DFT results

Calculations on Cd4SeTe3 (space group P-4m2, #115) with rVV10 (remark: doubtful: it includes the strain energy of another functional's geometry) yield a formation energy per atom of -0.39 eV per atom.
With r2SCAN+rVV10, we obtain for Al3B4N7 (space group Cm, #8) (at 6 GPa) a hole conductivity effective mass (directional harmonic mean) of 1.107 m0.
Calculations on TiSiO4 (titanium orthosilicate) (space group I4_1md, #109) (-1.5% biaxial strain in the (100) plane) with GLLB-SC (remark: doubtful) yield an electron band mass of 2.79 m0.
Calculations on AlB5N3As3 (space group C2, #5) with PET-OMat-S+D3(BJ) (machine-learned potential) yield a formation energy per atom of -0.16 eV per atom.